formula  space group  system  method  vanadium vacancy energy E_vac with the random-phase approximation (RPA) correction [eV]
Al8Ir2V  No. 71  neutral vanadium-site vacancy (v_V)  r2SCAN with the RPA's correction  1.19